When the reaction MoO2F2* + Si(CH3)3* → MoO2F* + SiF(CH3)3* on Mo(110) is calculated with r2SCAN+rVV10//rev-vdW-DF2 (remark: this method puts whole depositions too far uphill), the ΔE_rxn (species adsorbed separately) is 0.33 eV. When CH3NH* ⟶ CH3N* + H* at the Ni-terminated (100) facet of δ-phase Ni2Si (lattice constants b < a < c) is calculated with RPBE//rev-vdW-DF2 (remark: not checked against measurements), the ΔE_rxn (species adsorbed separately) is 0.51 eV. We ran r2SCAN+rVV10 on the reaction Si-O + H2S → Si-SH + H-O of one molecule with one Si-O bond in Si27C18O45H54 model of organosilicate glass (SiCOH) with a methyl-to-silicon ratio of 2:3 (minimum from a search over such bonds) (remark: this method missed its lab check on reaction energies; the glass is a bond-switching model) and found that its reaction energy relative to the gas-phase molecule and the pristine glass (negative = exothermic) is 0.15 eV. We ran RPBE//rev-vdW-DF2 on scission of RhF* to Rh* + F* on MnP-structured RhSi(011) with Si termination (axes b < a < c) (remark: this method puts whole depositions too far uphill; a bond is so stretched that an adsorbate may be little more than its pieces) and found that its ΔE_rxn (species adsorbed separately) is -0.67 eV. We ran RPBE//rev-vdW-DF2 on the reaction Rh(CH2CHCH)* → Rh* + CH2CHCH* on Rh(211) (remark: this method puts whole depositions too far uphill) and found that its ΔE_rxn (species adsorbed separately) is 0.30 eV. When the reaction CNH2* → CNH* + H* on Si-terminated TaSi2(10-12) is calculated with r2SCAN+rVV10//rev-vdW-DF2 (remark: not checked against measurements; the surface itself rearranges), the ΔE_rxn (species adsorbed separately) is -0.30 eV. We ran r2SCAN+rVV10//rev-vdW-DF2 on the reaction RuO(OH)* → RuO2* + H* on Ru(10-15) (remark: this method puts whole depositions too far uphill) and found that its ΔE_rxn (species adsorbed separately) is -0.28 eV. When the reaction N-H* + Mo(PhEt)2 → N-Mo(PhEt)(PhEt·H)* (Mo(PhEt)2 = bis(ethylbenzene)molybdenum) on NH2/NH-terminated amorphous Si3N4 (4.3 NH2/nm², 4.3 NH/nm²) (simulation cell cross-section 1.16 nm²) is calculated with r2SCAN+rVV10 (remark: not checked against measurements; a structure isn't fully relaxed; its edge-sharing tetrahedra may be unusually reactive; one patch of a glass that a learned potential made; the slab has a lower form), the reaction energy with the products still adsorbed and the surface annealed, referenced to the separated reactants is 0.19 eV. We ran rev-vdW-DF2 on the dissociation of Co(CO)(NO)* into Co(NO)* and CO* on the Co/Si-terminated CoSi(100) surface precovered with 15.4 Si atoms per nm² (cell cross-section 1.17 nm^2) (remark: this method puts whole depositions too far uphill; the surface itself rearranges; the layer rearranges into a higher form than its reference, and a lower one may exist) and found that its ΔE_rxn (species adsorbed separately) is 0.07 eV. When the splitting of adsorbed SiClI2 into adsorbed SiI2 and one chlorine adatom on the silicon-terminated (10-11) plane of hexagonal MoSi2 is calculated with RPBE//rev-vdW-DF2 (remark: not checked against measurements; the surface itself rearranges), the ΔE_rxn (species adsorbed separately) is -0.62 eV. When the reaction Ti(CH3CH(CH3)O)(NH)* → Ti(CH3CH(CH3)O)* + NH* on N/Ti-terminated TiN(100) is calculated with optB88-vdW//rev-vdW-DF2 (remark: this method puts whole depositions too far uphill), the ΔE_rxn (species adsorbed separately) is 2.40 eV. When H–O bond cleavage in adsorbed OH on Ir(211), leaving H* and O* is calculated with RPBE//rev-vdW-DF2 (remark: not checked against measurements), the ΔE_rxn (species adsorbed separately) is -0.27 eV. When the reaction CHCHCHCCH* → CHCHCH* + CHC* on Si-terminated IrSi(011) (axes b < a < c) is calculated with r2SCAN+rVV10//rev-vdW-DF2 (remark: not checked against measurements), the ΔE_rxn (species adsorbed separately) is 0.11 eV. We ran r2SCAN+rVV10 on the reaction Si3H8(g) → SiH(SiH3)2* + H* (dissociative adsorption) at neighbouring atoms of two dimers in one row (bare Ge and bare Ge) on unpassivated, adsorbate-free Si(001) surface, 2×1 (periodic surface cell, 2.36 nm²) (remark: not checked against measurements; a state with two lone dangling bonds may have a lower, spin-polarized form) and found that its reaction energy ΔE, separated reactants → product is -1.96 eV. When the reaction Si-O + HCl → Si-Cl + H-O of one molecule with one Si-O bond in fluorosilicate glass (SiOF) with 7% F (modelled as Si36F8O68) (at one 1.62 Å bond picked for a low transition state, with the attacked Si bonded to 4 O, and the leaving O to 2 Si at an angle of 131° to the bond) is calculated with r2SCAN on r2SCAN+rVV10 geometries (remark: the same calculation in r2SCAN+rVV10 missed its lab check on reaction energies; the glass is a bond-switching model), the reaction energy relative to the gas-phase molecule and the pristine glass (negative = exothermic) is 0.96 eV. We ran r2SCAN+rVV10 on the reaction [C6H6N]* + HfCpCl3 → Cl* + [C6H6N]Hf(C5H5)Cl2 (HfCpCl3 = trichloro(cyclopentadienyl)hafnium) at a full inhibitor layer of aniline (bound by aniline → C6H6N* + ½ H2; 5.4 per nm²) on bare Cu(111) (1.48 nm² cell) (remark: not checked against measurements; a surface atom is drawn up, over an unknown barrier; the separated products may be too high) and found that its ΔE, separated reactants → separated products is 2.08 eV. When the etch step (*O)3ZrF + HCl(g) → (*O)2ZrClF···*OH (HCl adding across the Zr-O back bond; Zr in place of the reacting Si atom) on hydroxylated α-cristobalite SiO2(101) (4.9 OH/nm², single silanols) (supercell cross-section 1.63 nm²) is calculated with HSE06-D3(BJ)//r2SCAN+rVV10 with a CCSD(T) cluster correction (remark: not checked against measurements), the ΔE (separated reactants → product) is -0.65 eV. When the reaction SiFI* → SiI* + F* on Si-terminated ZrSi2(021) (axes c < a < b) is calculated with rev-vdW-DF2 (remark: not checked against measurements), the ΔE_rxn (species adsorbed separately) is -0.38 eV. When the etch step *OH + *OH → *O + H2O(g) (H2O forming from OH and a neighbouring OH; once the site has reacted with 2 HCl) on clean w-ZnO(10-10) (1.34 nm^2 surface supercell) is calculated with ωB97M-V//r2SCAN+rVV10 (remark: not checked against measurements; other bonds change too; the initial surface may have a lower form), the ΔE to separated products, best site found is 2.03 eV. When WCl3(ads) → WCl2(ads) + Cl(ads) on Si-terminated tetragonal WSi2(112) is calculated with optB88-vdW//rev-vdW-DF2 (remark: this method puts whole depositions too far uphill), the ΔE_rxn (species adsorbed separately) is -0.42 eV. We ran r2SCAN+rVV10//rev-vdW-DF2 on the reaction CH3C(CH)CH2* → CH3C(C)CH2* + H* on Al-terminated Al3Ta(110) (remark: not checked against measurements) and found that its ΔE_rxn (species adsorbed separately) is 0.38 eV. We ran optB88-vdW//rev-vdW-DF2 on the reaction CH3N(C)CHCN(CH2)CH3* + O* → CH3N(C)CHCN(CH)CH3* + OH* on Co(0001) (remark: not checked against measurements) and found that its ΔE_rxn (species adsorbed separately) is 0.15 eV. We ran ωB97M-V//r2SCAN+rVV10 on the reaction [C2F3O2]* + HfCp(NMe2)3 → NMe2* + [C2F3O2]Hf(C5H5)(NMe2)2* (HfCp(NMe2)3 = (cyclopentadienyl)tris(dimethylamido)hafnium) at a full inhibitor layer of CF3COOH (bound by CF3COOH + OH* → C2O2F3* + H2O; 4.2 per nm²) on amorphous HfO2 with 6.7 OH/nm² (simulation cell cross-section 1.19 nm²) (remark: not checked against measurements; one patch of a glass that a learned potential made) and found that its ΔE_rxn (separated reactants → adsorbed products) is -0.39 eV. When the reaction Rh(Cp)* + H* → Rh* + CpH* on Al/Rh-terminated RhAl(110) is calculated with r2SCAN+rVV10//rev-vdW-DF2 (remark: this method puts whole depositions too far uphill), the ΔE_rxn (species adsorbed separately) is 0.84 eV. When the reaction P=O + HF → P(F)-OH of one molecule with one P=O bond in BPSG dielectric containing three boron and two phosphorus atoms per 14 silicon atoms (represented by Si28B6P4O75) (at one 1.45 Å bond picked as typical, with the attacked P bonded to O at 1.45, O at 1.57, O at 1.57 and O at 1.58 Å, and the double bond's O to P at 1.45 Å, the 2nd of 2 such) is calculated with r2SCAN+rVV10 (remark: this method missed its lab check on reaction energies; the glass is a bond-switching model), the reaction energy relative to the gas-phase molecule and the pristine glass (negative = exothermic) is -0.38 eV. When the reaction [S]* + SiH(NMe2)3 → NMe2* + [S]SiH(NMe2)2* (SiH(NMe2)3 = tris(dimethylamino)silane) at a full inhibitor layer of butanethiol (bound by BuSH → C4H9* + S* + ½ H2; 2.7 per nm²) on bare W(110) (1.48 nm² cell) is calculated with r2SCAN+rVV10 (remark: not checked against measurements), the ΔE_rxn (separated reactants → adsorbed products) is 1.04 eV. We ran r2SCAN+rVV10 on the etch step *OH + *OH → *O + H2O(g) (H2O forming from OH and a neighbouring OH; once the site has reacted with 2 HCl) on clean α-Al2O3(0001) surface (1.37 nm^2 surface supercell) (remark: not checked against measurements; the initial surface may have a lower form) and found that its reaction energy including product desorption is 2.89 eV and its ΔE_rxn before desorption of the products is 1.50 eV. We ran rev-vdW-DF2 on r2SCAN+rVV10 geometries on the reaction La-O + H2O → La-OH + H-O of one molecule with one La-O bond in amorphous phase of La2Si2O7 (for cleavage of one typical La–O bond of length 2.64 Å, La center bound to 8 O, departing O bound to 1 Si and 3 La, angles at O of 94°, 98° and 113° to the bond) (remark: the same calculation in r2SCAN+rVV10 missed its lab check on reaction energies; a learned potential made the glass; other bonds change too; the search is unsure in glasses with a metal; the attacked bond doesn't fully break) and found that its reaction energy relative to the gas-phase molecule and the pristine glass (negative = exothermic) is -0.16 eV. When the elementary step CH2CN(CH2)CH2* + * → CH2CNCH2* + CH2* on Si-terminated NiSi2(111) is calculated with optB88-vdW//rev-vdW-DF2 (remark: not checked against measurements), the ΔE_rxn (species adsorbed separately) is 0.64 eV. We ran optB88-vdW//rev-vdW-DF2 on the dissociation of adsorbed CH3C(CH2)CH3 into adsorbed CH3C(CH2)CH2 and adsorbed H on the Ru/Si-terminated (110) surface of CsCl-type RuSi (remark: not checked against measurements) and found that its ΔE_rxn (species adsorbed separately) is 0.18 eV. When the surface reaction CH2NH* → CH2N* + H* on the Al-terminated γ-TiAl(110) surface is calculated with optB88-vdW//rev-vdW-DF2 (remark: not checked against measurements), the ΔE_rxn (species adsorbed separately) is -1.12 eV. When the reaction SiH2* → Si* + H2(g) (elimination from an adsorbed fragment; the group's H leaves with one of its own H atoms) bridging neighbouring atoms of two dimers in one row (Ge and Ge) on Ge(001)-(2×1):H surface, apart from the reacting sites (periodic surface cell, 2.56 nm²) is calculated with rev-vdW-DF2//r2SCAN+rVV10 (remark: not checked against measurements), the ΔE_rxn (separated products) is 1.04 eV, the energy of reaction to the adsorbed products (desorption not included) is 1.02 eV and the E_des (product) is 0.02 eV.